formula; system; functional; F-H bond length within the adsorbate [Å]
HF adsorbed on Si-terminated PtSi(011) (axes b < a < c) precovered with 5.1 F per nm²; A = 1.58 nm²; rev-vdW-DF2; 0.94